Crystal, Symmetry, Theory, Result
AlMnVC, No. 164, r²SCAN, total magnetic moment per atom 0.60 Bohr magnetons per atom
NiFe3, No. 223, r²SCAN, density of electronic states at εF 0.71 per eV per atom
Ta2Co2Zn, P4/mbm, r²SCAN, density of electronic states at εF 0.35 per eV per atom
Zn2K4Rb2O5, No. 12, r2SCAN shifted to the HSE06 gap, principal refractive index at 589 nm (axis inclined 43° to c) 1.70; refractive index along the b axis at 589 nm 1.79; refractive index at 589 nm in a direction 41° from the a axis 1.81
Al2NiTi, No. 123, r²SCAN, CIELAB lightness 76; CIELAB a* 3; yellowness (b*) 3; C* (CIELAB color) 4
PtNi9Ge2, No. 123, r²SCAN, principal EFG component Vzz at the Ge site -0.51 ×10²¹ V/m²; quadrupole asymmetry parameter for germanium 0.00; Ge quadrupolar coupling magnitude 2.40 MHz; position of the highest-frequency peak in the germanium NQR spectrum 0.401 MHz
Zn5Ba, No. 63, r²SCAN, modulus of rigidity (G) 33.3 GPa; Young's modulus 83.8 GPa; ν 0.26; calculated density 6.54 g/cc; B 57.4 GPa; AU 0.21
PuTlO3, No. 227, r²SCAN, total magnetic moment per atom 0.60 Bohr magnetons per atom
Ag2BaGeAs, No. 107, r²SCAN, interband ε2 at 0.5 eV 8.3; interband ε2 at 0.75 eV 7.9; interband ε2 at 1 eV 7.9; interband ε2 at 1.25 eV 9.8; interband ε2 at 1.5 eV 15; interband ε2 at 2 eV 12
V4Ni2O9, No. 9, r2SCAN+U, bulk modulus K 211 GPa
Au2Y2GeSi, No. 156, r²SCAN, Y 4d partial density of states at the Fermi level per eV per Y atom 0.50; Au 5d partial density of states at the Fermi level per eV per Au atom 0.045; Ge 4s partial density of states at the Fermi level per eV per Ge atom 0.011; Ge 4p partial density of states at the Fermi level per eV per Ge atom 0.099; Si 3p partial density of states at the Fermi level per eV per Si atom 0.16
MnCoRbCl6, No. 1, r2SCAN+U+rVV10, site-averaged Co spin moment (incl. induced contributions) 3 μB; site-averaged Mn spin moment (incl. induced contributions) 4 μB
Mn3Cu3S8, No. 166, r²SCAN, total magnetic moment per atom 0.58 Bohr magnetons per atom
sillimanite (Al2SiO5), Pnma, r2SCAN+SOC, spin-orbit-induced spin splitting in the valence band 0.00 meV; valence-band spin-splitting coefficient α 0.00 eV Å; spin-splitting energy ΔE (CB) 0.00 meV; conduction-band spin-splitting coefficient α 0.00 eV Å
Pd2NiI6, No. 12, r2SCAN+U+rVV10, total magnetic moment per atom 0.00 Bohr magnetons per atom
PdRb2CsCl5, No. 127, r2SCAN+rVV10, splitting of the top two valence bands 0.00 eV